First-principles data

antifluorite Na2S (Fm-3m) | PBEsol | ω_max(Γ) of the simulation cell: 234.5 cm^-1